* amorphous InGaZnO4 (cooled at 270 K/ps), O atom (bonded to 2 In and 2 Zn; 3.73 Å from the defect) at an O vacancy holding two H (charge +2; as one H on metal and a hydroxyl; the missing O was bonded to 2 In and 1 Ga; nearest metals Ga at 1.8 Å, In at 2.4 Å, Zn at 2.9 Å, In at 3.0 Å and In at 3.7 Å): DFT-r2SCAN (remark: not checked against measurements; a learned potential made the glass; without the cell's charged background, about 0.2 eV higher per unit of positive charge; with the core hole its sign may differ) initial-state O 1s binding-energy shift (relative to its element's mean in the defect-free film) -0.36 eV, initial-state O 1s binding-energy shift (relative to the same atom without the defect) 0.21 eV